compound; space group; functional; remark; heat of formation [eV/atom]
Hf3Nb2Pt; Cmmm; SG4; doubtful: it includes the strain energy of another functional's geometry; -0.33
BiNbTi2Zr4; Amm2; r²SCAN+SOC; -; -0.04